compound & case & theory & r(Mo–F) for the bond being broken [Å] & MBO(Mo–F) for the breaking bond & r(B–Cl) for the bond being broken [Å] & MBO(B–Cl) for the breaking bond & d(Mo–Cl) of the forming bond [Å] & Mayer bond order of the incipient Mo···Cl bond \\
\hline
the transition state of the gas-phase ligand exchange MoO2F2 + BCl3 → MoO2ClF + BCl2F & singlet path & ωB97X-D3(BJ) & 1.94 & 0.56 & 1.83 & 1.02 & 2.80 & 0.34 \\